ordered Sr₂Hg₀.₅Cd₀.₅Sn (#166) was studied in r²SCAN, where its magnetization M equals 0.00 μB per atom. Within r²SCAN+rVV10, AgHgInSe3 (C2221) is found to have a formation energy from the elements of -0.41 eV per atom. VSbO₄ (#141) was studied in r²SCAN+rVV10, where its crystal density equals 4.89 g/cm3, its energy relative to the most stable decomposition products equals 115 meV/atom and its cohesion energy equals 5.18 eV per atom. As measured, VSbO4 (P42/mnm) has a density of 5980 kg/m³. Within r²SCAN+rVV10, NbTlSe₃ (#36) is found to have a shear elastic modulus of 17 GPa and a tensile modulus of 44 GPa. Within r²SCAN+U, MoCuBa₂O₆ (#139) is found to have a magnetization M of 0.00 μB per atom. Zn₂Pt₄TaTi (#123) was studied in r²SCAN, where its formation energy from the elements equals -0.74 eV per atom. MoSBr (#216) (temperature: 900, bands: hse06, carriers: electrons, doping: 19) was studied in AMSET without the carriers' screening of phonons (r²SCAN's bands fitted to HSE06's, with spin-orbit coupling), where its AMSET thermopower at n = 10¹⁹ cm⁻³ and T = 900 K equals -485 μV/K, its maximum n-type power factor at 900 K (AMSET) equals 19.2 μW/(cm K²), its n-type PF_max at 900 K (AMSET, best axis) equals 19.2 μW/(cm K²), its best-to-worst-axis S²σ ratio at 900 K from AMSET, at the electron concentration that maximizes the best-axis S²σ equals 1.0 and its peak dimensionless figure of merit for electron carriers at 900 K with an assumed phonon thermal conductivity κph equals 1.21. Within r²SCAN+U with independent particles and r²SCAN+U's gap, at long wavelengths, NbMoO4 (P21212) is found to have a static birefringence Δn (IPA) of 0.081 and a n(0) (IPA) of 2.59. Within r²SCAN with the gap of HSE06, with independent particles, Bi₄GeSe₇ (#164) is found to have an extinction coefficient k of the film at 248 nm of 2.62 and a film RI at 248 nm of 0.80. Al₂MgGeN₄ (#31) was studied in r²SCAN+rVV10, where its formation energy from the elements equals -1.23 eV per atom. Within Boltzmann equation in PET-MAD, on a structure that the potential relaxed and DFT didn't, WAlO₄ (#12) (temperature: 300, grain: 50) is found to have a fractional contribution of the wave-like channel to κph at T = 300 K from the BTE using a machine-learning potential (MLP) of 1.48 %, a fractional four-phonon scattering rate Γ4/Γ_tot of heat-carrying phonons at 300 K from the Boltzmann transport equation (BTE) using an ML interatomic potential of 2.7 %, a thermal-conductivity-weighted median phonon mean free path at 300 K from the BTE with a machine-learning interatomic potential of 62.9 nm, an a-axis lattice thermal conductivity at 300 K (BTE, machine-learned potential) of 24.61 W/mK, a phononic thermal conductivity κph parallel to the crystallographic b axis at 300 K from the BTE with a machine learning potential (MLP) of 42.56 W/mK and a phonon thermal conductivity along the c axis at 300 K from the BTE with an ML potential of 23.64 W/mK. TiSc₅N₆ (#12) was studied in r²SCAN, where its mean atomic volume equals 11.0 Å³ per atom. Within r²SCAN, the (112) surface of CsIrTaO6 (Imma) (remark: perhaps lowered by a distortion) is found to have a surface formation energy of 0.91 J m-2. Mg₃₅BiO₃₆ (#139) was studied in r²SCAN, where its mean atomic volume equals 9.6 Å³ per atom. Pd2B (Fm-3m) was studied in r²SCAN, where its magnetization M equals 0.00 μB per atom. Within r²SCAN, the (011̄5) Al₂Ni₄MnSi surface (#166) is found to have a surface formation energy of 1.79 J m-2. Zn₅GeAs₂S₄ (#115) was studied in r²SCAN, where its shear elastic modulus equals 38 GPa and its tensile modulus equals 98 GPa. Within G₀W₀@r²SCAN, ZnV₃C₂ (#194) (start: r²SCAN) is found to have a G0W0 electron lifetime at 2 eV of 3.3 fs, an inelastic mean free path of electrons at 2 eV from one-shot GW of 0.5 nm, a G0W0 hole lifetime at 2 eV of 4.4 fs, an inelastic mean free path (IMFP) of 2 eV holes from G₀W₀ of 1.3 nm and an inelastic mean free path of electrons at 5 eV from one-shot GW of 0.3 nm. Ti₂Bi₂O₇ (#46) was studied in r²SCAN+rVV10, where its crystal density equals 7.35 g/cm3, its energy relative to the most stable decomposition products equals 23 meV/atom and its cohesion energy equals 5.65 eV per atom. AlIrOsSi₃ (#41) (temperature: 300, carriers: holes, doping: 19) was studied in AMSET in r²SCAN with spin-orbit coupling, where its AMSET-calculated hole mobility μh at 300 K equals 454 cm² V⁻¹ s⁻¹, its S (AMSET, p = 10¹⁹ cm⁻³, T = 300 K) equals 185 μV/K and its AMSET-calculated p-type power factor maximized over carrier concentration at 300 K equals 62.2 μW/(cm K²). the (101̄0) V₂TiSr₃O₉ surface (#164) was studied in r²SCAN, where its surface formation energy equals 1.10 J m-2. Within HSEsol, Ga₃AsP₃H₃ (#36) is found to have an εs of 9.2. Sn₂HfO₄ (#135) was studied in HSE, where its calculated direct band gap equals 2.68 eV. NiTh2Te6 (Pm) was studied in r²SCAN, where its formation energy from the elements equals -0.97 eV per atom. Within r²SCAN, Mg₄GeP₄ (#215) is found to have a calculated bandgap of 0.00 eV. Within GGA-PBEsol, In3SeS3 (R3m) is found to have a calculated bandgap of 0.00 eV. Within r²SCAN, the (211) CdCsBr₂Cl surface (#123) is found to have a surface formation energy of 0.19 J m-2. Co8Pt (I4/mmm) was studied in r²SCAN+DMFT at 600 K with a fixed double counting, paramagnetic, with an assumed rate for phonons (remark: with mostly assumed scattering), where its dc resistivity ρ at T = 600 K (DMFT) equals 22 μΩ·cm. Within r²SCAN, InNb₅TaSb (#99) is found to have a mean atomic volume of 18.9 Å³ per atom. Within HSE, NbAgCs₂Te₄ (#5) is found to have a calculated direct band gap of 1.85 eV and a calculated E_gap with SO coupling of 1.57 eV. Mn₄Ba₇O₁₅ (#14) was studied in r²SCAN+U, where its largest atom-resolved magnetic moment equals 2.52 μB, its spontaneous magnetization equals 0.00 T and its energy of the lowest non-ferromagnetic order relative to the ferromagnetic state equals -20 meV per magnetic atom. Within Boltzmann equation in r²SCAN+rVV10, YRhTe (F-43m) (temperature: 300) is found to have an average κL at 300 K (BTE, r2SCAN) of 7.91 W/mK, a smallest principal value of the lattice thermal conductivity tensor at 300 K from the Boltzmann transport equation with r²SCAN of 7.91 W/mK, an anisotropy factor κ_lat(max)/κ_lat(min) at T = 300 K from the BTE with the r2SCAN meta-GGA of 1.00, an average frequency-normalised phonon linewidth at 300 K (Boltzmann transport, r2SCAN) of 0.68 % and an off-diagonal share of the lattice thermal conductivity at 300 K from r2SCAN Boltzmann transport of 0.70 %.